According to DFT (PBEsol), Ba3PtAu2As3 in R32 (remark: without LO-TO splitting) has a highest Γ-point phonon frequency of 208 cm-1.
According to PBE0, Cu2O3 in Fdd2, orthorhombic (remark: doubtful) has a calculated VBM–CBM gap of 2.19 eV.
According to DFT-LDA, L12 AlNi3 (+1.6% isotropic strain within the (001) plane) (remark: doubtful: the smearing may have much effect on the result) has a magnetic moment per atom of 0.00 μ_B/atom. As measured, unstrained AlNi3 (Pm-3m) has a saturation moment per atom of 0.0563 μB (magnetization measurement).
At the HSE06 hybrid DFT level, Cd2STe in R3m, rhombohedral shows a V/N of 30.2 Å^3/atom.
According to HISS, BaCsIO6Sr in R3, rhombohedral (remark: doubtful: it includes the strain energy of another functional's geometry) has a CsSr2O6I–CsBa2O6I mixing energy (R3 endmembers as reference) of 4.193 meV/atom.
At the DFT-LDA level, AlBa in Cmcm, orthorhombic shows a formation energy per atom of -0.14 eV atom⁻¹.
According to DFT-LDA, HfS8Zr3 in Pm, monoclinic (remark: doubtful: it includes the strain energy of another functional's geometry) has a HfS2–ZrS2 mixing energy (R-3m endmembers as reference) of 0.574 meV/atom.
According to HSE06 hybrid DFT, RbZnI3 in Cmc21 has a calculated VBM–CBM gap of 4.16 eV.
According to DFT (PBEsol), Mn3Si in Pm-3n has a calculated density of 7.550 g/cc, an average nearest-neighbour interatomic distance of 2.262 Å, an a of 4.394 Å and a Mn-site bond length averaged over the 14 nearest neighbours of 2.553 Å. Experiment gives Mn3Si (Fm-3m) a density of 6.72 g/cm³.
At the r2SCAN meta-GGA level, Al2As4BGa in P3m1, trigonal shows an a of 3.852 Å, a c of 12.83 Å, a calculated density of 4.374 g/cc and an average nearest-neighbour interatomic distance of 2.313 Å.
According to PET-OMat-S (machine-learned potential), ScGaAlN3 in I4mm (-1.6% uniaxial strain along [001]) has a V/N of 10.0 Å^3/atom.
At the DFT (PBEsol) level, C5HfSi4 in P3m1, trigonal shows a lowest optical phonon frequency at Γ (imaginary shown as negative) of 21.22 cm-1, a mean electronic dielectric constant ε∞ of 9.763 and a n_avg (long-wavelength limit, mean over directions) of 3.125.
At the r2SCAN meta-GGA level, Cl4F2Rb2Sn in C2/m, monoclinic (with the lattice vectors of Rb2GeF2Cl4) shows a lowest optical phonon frequency at Γ (imaginary shown as negative) of -44.24 cm-1.
According to HSE06 hybrid DFT, Au2In in Cmcm, orthorhombic has a D(E) averaged from about 0.2 eV below to about 0.2 eV above EF of 0.252 states/eV per atom.
At the r2SCAN meta-GGA level, Co2Ta3W in Fmm2, orthorhombic (+0.75% isotropic strain within the (001) plane) shows a D(E) averaged from about 0.2 eV below to about 0.2 eV above EF of 0.802 states/eV per atom, a ΔE vs. the undeformed cell of 1.675 meV/atom and a direction-averaged in-plane stress σip (positive for tension) of 2.525 GPa.
According to r2SCAN meta-GGA, Ba2BiO6Ta in R-3, rhombohedral (pressure: 5 GPa) has a volume strain εV of -3.358 %.
According to r2SCAN meta-GGA, AlZn3 in R-3m, rhombohedral (with the lattice vectors of Au3Al) (remark: doubtful) has a D(E) averaged from about 0.2 eV below to about 0.2 eV above EF of 0.324 states/eV per atom and a Fermi-surface average of vF of 10.89 10⁵ m/s.
According to r2SCAN meta-GGA, BiLuO3 in R-3, rhombohedral (with the lattice vectors of LaBiO3) has an average nearest-neighbour interatomic distance of 2.192 Å and a Lu-site bond length averaged over the 6 nearest neighbours of 2.316 Å.
At the DFT (PBEsol) level, In3NP2 in Imm2, orthorhombic shows a modulus of rigidity (Hill average) of 35.41 GPa, a polycrystalline Young's modulus (Hill) of 92.81 GPa, a Poisson's ratio (Voigt–Reuss–Hill average) of 0.310, a Vickers hardness (empirical model) of 5.348 GPa, a longitudinal wave velocity of the polycrystalline aggregate of 4.891 km s⁻¹ and a shear sound speed (polycrystalline) of 2.565 km s⁻¹.
At the r2SCAN meta-GGA level, SrCaAl2Si2O8F2 in C2 (-1.5% biaxial strain in the (010) plane) shows a largest Sr–ligand distance in the first coordination shell of 2.613 Å and an out-of-plane strain ε⊥ for the (010) orientation of 0.732 %.
According to PET-OMAD-S (machine-learned potential), Al3InP3Sb in Pmm2, orthorhombic (under biaxial strain of +3% in the (001) plane, other dimensions fixed) has a ΔE vs. the undeformed cell of 18.70 meV/atom and a direction-averaged in-plane stress σip (positive for tension) of 3.977 GPa.
At the DD-RSH-CAM level, CoH6Lu in R-3m, rhombohedral (+0.75% isotropic strain within the (0001) plane) shows a calculated direct gap Eg,dir of 3.555 eV.
According to DFT (PBEsol), Ta2Nb2CN in P-3m1 has an in-plane ρλ product of 12.20 10⁻¹⁶ Ω m², a ρ0λ along c of 10.43 10⁻¹⁶ Ω m², a Poisson's ratio (Voigt–Reuss–Hill average) of 0.289, a longitudinal wave velocity of the polycrystalline aggregate of 6.071 km s⁻¹, a shear sound speed (polycrystalline) of 3.305 km s⁻¹ and a Debye temperature from elastic constants of 460.8 K.
According to HISS+SOC, In5Al2As4P3 in R3m has a calculated VBM–CBM gap of 1.26 eV.